First-principles data

At the MACE-MPA-0 (machine-learned potential) level, BaAg2Al (P63/mmc) shows a formation energy of -0.25 eV atom⁻¹.